{"compound": "dissociation of adsorbed TiHNCl into adsorbed TiNCl and H on the N/Ti-terminated TiN(100) surface", "method": "RPBE//rev-vdW-DF2", "remark": "this method puts whole depositions too far uphill", "reaction energy with each species adsorbed separately [eV]": 1.13}
{"compound": "adsorbate-free Cu(100) surface", "system": "ordered monolayer of the amine C18H39N (R-NH2 → RNH2*, R = octadecyl), 3.94 molecules/nm², 1 per cell", "method": "rev-vdW-DF2", "remark": "not checked against measurements", "energy change per molecule on reaction of the gas with the uncoated surface (negative if energy is released) [eV]": -2.18, "reaction energy per unit area relative to the uncoated surface and gas-phase molecules (negative = favorable) [eV/nm²]": -8.6, "work function of the bare surface [eV]": 4.82}
{"compound": "a shorted capacitor of polar (Pca21) Hf0.5Zr0.5O2 (001) between Mo(111) electrodes", "system": "8 cation planes thick, ordered alloy, bcc Mo strained to fit the film, abrupt single-domain model, polarization counted from cubic fluorite", "method": "PBEsol on r2SCAN+rVV10 geometries", "remark": "not checked against measurements; the electrode is strained by up to 6.3%; an electrode reconstructed", "out-of-plane electric field E_z inside the film (negative if antiparallel to P) [MV/cm]": 4.1}
{"compound": "cubic Ir (iridium)", "space_group": "Fm-3m, no. 225", "system": "substitutional S (Ir site) at the 1/2⟨110⟩ dislocation of 60° character, Burgers vector b = 1/2⟨110⟩, ξ = ⟨110⟩, glide on (111), linear defect density of 1 per 8.1 Å", "method": "DFT-PBEsol", "shortest interatomic distance to S in the bulk crystal [Å]": 2.31, "Löwdin charge of S in the bulk [e]": 0.06}
{"compound": "monoclinic ScAl7N8", "space_group": "Cm, no. 8", "system": "O_N, ordered alloy, 2a site coordinated by 3 Al and 1 Sc at an average distance of 1.92 Å", "method": "DD-RSH-CAM", "remark": "a lower state may be missing; a charge may not be stable; this method missed its lab check on levels", "full width at half maximum of the emission band at 300 K for hole capture at charge 0 [eV]": 0.75}
{"compound": "Si0.5Ge0.5(100)-(2×1) slab with every dimer atom bonded to a single Cl", "system": "etch step (*Ge)(*GeCl)(*Si)SiCl + Cl2(g) → (*Ge)(*GeCl)SiCl2 + *SiCl (Cl2 breaking the Si-Si back bond), 1.22 nm^2 surface supercell", "method": "r2SCAN+rVV10", "remark": "not checked against measurements; one random arrangement of the alloy", "reactant adsorption energy before reaction (negative means binding) [eV]": -0.21, "reaction energy ΔE_r from the isolated reactants to the product [eV]": -1.87}
{"compound": "N,N'-dimethylacetamidinate (Me-amd) dissociation Al(Me-amd)(CH3)* → Al(CH3)* + Me-amd* on Al/Rh-terminated RhAl(110)", "system": "Me-amd: N,N'-dimethylacetamidinate", "method": "RPBE//rev-vdW-DF2", "remark": "this method puts whole depositions too far uphill", "reaction energy with each species adsorbed separately [eV]": 0.17}
{"compound": "H3PO4 attack on SiF3-OH in water with cleavage of the Si-O bond", "system": "explicit solvation by 3 further H2O, 1 mol dm⁻³ etchant, by an associative mechanism", "method": "PBE0-D3(BJ)/SMD//B3LYP-D4", "remark": "this method missed its lab check; in ωB97M-V/SMD it lies below a neighboring minimum, so is no barrier from that side", "TS3 free energy referenced to the free reactants (H transfer, 25 °C) [kJ/mol]": 18.0}
{"compound": "Ge dangling bond back-bonded to three O atoms near the GeO2/Ge(001) interface", "system": "3.7 Å into the amorphous GeO2 from interface 2, total charge 0, reaction: Ge• + H2 → Ge-H + H", "method": "DFT-r2SCAN", "remark": "one path at one site in one model; only H's modes are counted; not checked against measurements", "zero-point energy of the transition state minus that of the reactant state, with hydrogen [eV]": -0.095, "zero-point energy correction to the forward activation energy, with deuterium [eV]": -0.067, "zero-point energy correction to the reverse barrier for hydrogen [eV]": -0.011, "ZPVE correction to the reverse reaction barrier with D [eV]": -0.008, "ΔE_ZPE (reaction, H) [eV]": -0.083, "ΔZPE of reaction for D [eV]": -0.059}
{"compound": "hexagonal boron nitride", "system": "V_N, at the measured lattice, charge 0, spin 1/2, about Cs symmetry, nucleus: B with 2 N at 1.46 to 1.48 Å, 2.42 Å from the atom with the most spin, mean of 2 alike", "method": "PBEsol on HSE06 geometries", "¹¹B Fermi contact term A_iso [MHz]": 42.9, "A_dip(¹¹B) (A∥ = A_iso + 2A_dip) [MHz]": 11.2, "¹¹B nuclear quadrupole coupling eQV_zz/h [MHz]": 2.37, "N↑ − N↓ in the atom's Voronoi cell [electrons]": 0.188}
{"compound": "adsorbed Cu monomer on a pseudomorphic Nb double layer on Mo(110)", "method": "DFT-PBEsol", "remark": "not checked against measurements; the added element's arrangement is assumed", "surface migration energy by the hopping mechanism, easiest direction [eV]": 0.257}
{"compound": "EtNH2 adsorbed on Si(100)-(2×1), with one OH and one H on each dimer, and every OH on the same side of the row", "system": "undissociated, 0.85 molecules/nm²", "method": "r2SCAN+rVV10", "total Bader charge summed over the adsorbate atoms, net of nuclear charge [e]": 0.08, "ΔE_vac on adsorption [eV]": -0.19}
{"compound": "W in hcp Ru at the symmetric tilt grain boundary with boundary plane (10-11) and rotation axis [1-210]", "system": "solute on the Ru site 1.9 Å away from the interface plane, boundary area of 0.66 nm² per solute atom", "method": "DFT-r2SCAN", "remark": "this method missed its lab check", "segregation energy relative to a substitutional site in bulk Ru (negative = favorable segregation) [eV]": -0.02}
{"compound": "zinc-blende GaAs", "space_group": "F-43m", "system": "Au on Ga's site, charge -2, no free-carrier scattering, 1e20 defects/cm³", "method": "r2SCAN + T-matrix and Boltzmann transport", "remark": "this method missed its lab check on dopants that give free carriers", "⟨τ_ph-def⁻¹⟩ at 0.5 THz (mass difference only) [ns⁻¹]": 0.040, "⟨τ_ph-def⁻¹⟩ at 1 THz (mass difference only) [ns⁻¹]": 1.1, "⟨τ_ph-def⁻¹⟩ at 1.5 THz (mass difference only) [ns⁻¹]": 24, "⟨τ_ph-def⁻¹⟩ at 2 THz (mass difference only) [ns⁻¹]": 63, "⟨τ_ph-def⁻¹⟩ at 3 THz (mass difference only) [ns⁻¹]": 25, "⟨τ_ph-def⁻¹⟩ at 4 THz (mass difference only) [ns⁻¹]": 9.1}
{"compound": "gaseous IrO2I2", "system": "name: diiododioxoiridium", "method": "B2GP-PLYP-D3(BJ)//ωB97X-D3(BJ)", "remark": "not checked against measurements; spin-contaminated; probably a little low, as the bonds to iodine come out too short", "vertical first electron affinity [eV]": 2.94}
{"compound": "monoclinic hafnium(IV) oxide", "system": "V_O, O site with 3 Hf ligands, mean bond length 2.08 Å, net spin moment 1 μB when the charge is +1 and 0 μB when it is 0, metastable geometry at charge 0", "method": "DD-r2SCAN", "remark": "such values missed their lab check", "vertical emission energy for radiative capture of an electron by the defect in charge state +1 [eV]": 0.93, "vertical absorption energy for exciting an electron from the defect at charge 0 to the conduction band [eV]": 3.05}
{"compound": "monoclinic ZrO2", "space_group": "P21/c", "system": "As on O's site, on the 4e site with 3 Zr + 1 O neighbours at a mean 2.21 Å, in the growth that favours it most, with chemical potentials relative to the elements of -0.21 eV for As and -4.39 eV for O", "method": "r2SCAN with HSE06 band edges", "remark": "an unsure finite-size correction; not checked against measurements", "formation energy at the VBM for charge state +5 [eV]": -8.49, "formation energy at the VBM for charge state +4 [eV]": -5.83}
{"compound": "initially clean Ge(100)-p(2×2) with buckled dimers after adsorption of 4.7 H atoms per nm²", "system": "reaction H(g) → H(surface), 1.28 nm^2 surface supercell", "method": "HSE06//r2SCAN+rVV10", "remark": "r2SCAN+rVV10 missed its lab check on metals", "coverage-averaged reaction energy, 0 → this coverage [eV]": -2.90}
{"compound": "layered hexagonal (held flat) Al0.67Sc0.33N with Ga on 16.7% of the cation sites", "system": "stress-free, one quasi-random Al24Sc16Ga8N48 cell", "method": "r2SCAN+rVV10", "average effective coordination number of Al": 4.4, "mean interatomic distance from Al to its bonded neighbors [Å]": 1.973, "average effective coordination number of Sc": 4.8, "mean interatomic distance from Sc to its bonded neighbors [Å]": 2.113, "average effective coordination number of Ga": 4.5, "mean interatomic distance from Ga to its bonded neighbors [Å]": 2.016}
{"compound": "monoclinic gallium sesquioxide", "system": "K_Ga, Wyckoff letter i, multiplicity 4, bonded to 6 O, mean bond length 2.00 Å", "method": "DD-RSH-CAM", "remark": "a lower state may be missing", "E_ZPL (electron capture, initial charge -1) [eV]": 2.85, "lattice relaxation energy for electron capture by the -1 charge state [eV]": 1.42, "average phonon energy ⟨ħω⟩ for electron trapping at a defect of charge -1 [meV]": 55, "lower limit on the Huang–Rhys factor for electron capture by a center of charge -1": 25.8, "classical ΔE_b for nonradiative electron capture at charge -1 [eV]": 0.36, "vertical emission energy for radiative electron capture by the -1 state [eV]": 1.43}
{"compound": "dicobalt hexacarbonyl tert-butylacetylene adsorbed on a free monolayer of MoS2, with one top S in 16 missing", "system": "coverage 0.72 per nm², intact", "method": "r2SCAN+rVV10", "shortest non-bonded adsorbate H to surface S distance [Å]": 2.84}
{"compound": "gas-phase reaction In(NMe2)2(OH) → In(NMe2)2 + OH", "method": "ωB97M-V//PBE0-D3(BJ)", "remark": "not checked against measurements", "bond dissociation enthalpy, ΔH_298 [kJ/mol]": 362.4, "reaction Gibbs energy, Δ_rG, at T = 298 K and p = 1 bar [kJ/mol]": 321, "reaction Gibbs energy, Δ_rG, at T = 500 K and p = 1 bar [kJ/mol]": 291, "reaction Gibbs energy, Δ_rG, at T = 700 K and p = 1 bar [kJ/mol]": 261}
{"compound": "amorphous multicomponent oxide with In, Ga and Zn cations in a mole ratio of 1:3:2", "system": "Ga atom (bonded to 4 O; 3.54 Å from the defect) at interstitial H (charge -1; as a hydroxyl; nearest metals Ga at 2.4 Å, Zn at 2.6 Å, In at 3.0 Å, Ga at 3.1 Å and Zn at 3.3 Å)", "method": "LAK on r2SCAN geometries", "remark": "such values missed their lab check; a learned potential made the glass; metals trap two of the electrons, and in HSE06 such forms are almost never as stable as charge +1; includes a lasting rearrangement of the glass", "⁷¹Ga quadrupolar coupling constant C_Q [MHz]": 12.6}
{"compound": "Ti dopant on the Hf site at the 180° (010) domain wall in orthorhombic Pca2_1 Hf0.5Zr0.5O2", "system": "Pbca-type DW (tetragonal-mode reversal, no polar-layer shift), alternating (001) cation planes, charge state 0, defect site (0, 0, 0) of the nonpolar parent, 53 Å² of DW per defect", "method": "r2SCAN on r2SCAN+rVV10 geometries", "remark": "not checked against measurements", "defect binding energy at the domain wall, where positive values favour binding [eV]": -0.004, "magnitude of the energy change of the defect from one domain to the other [eV]": 0.000}